First-principles data

| Formula | Symmetry | System | Functional | Remark | Electron effective mass [m₀] |
|---|---|---|---|---|---|
| orthorhombic GeS | Pnma | - | rVV10 | doubtful | 0.32 |
| ZnMg6O7 | No. 12 | +0.5% biaxial strain in the (100) plane | DFT-PBEsol | - | 0.33 |
| Al2GaInAsP2Sb | No. 6 | +0.75% shear strain between [001] and [010] | DFT-PBEsol | doubtful: the gap is so narrow that the bands may be inverted | 0.13 |
| Al3B3N5As | No. 38 | - | DFT-PBEsol | - | 0.39 |
| TiHfSr2O6 | No. 87 | - | GLLB-SC | doubtful | 0.98 |
| ScIn3N4 | No. 7 | on the lattice of In3AlN4 | DFT-r2SCAN | - | 0.21 |
| Sb2SeTe2 | - | nanosheet | DFT-PBEsol | - | 0.10 |
| ScTeCl | - | nanosheet, +2% uniaxial strain along a shortest lattice vector | r2SCAN+rVV10 | - | 0.86 |